{"formula": "FeIrPt6", "sg": "I4/mmm", "case": "+1% biaxial strain in the (001) plane", "xc": "r²SCAN", "volume [Å3/atom]": 15.0}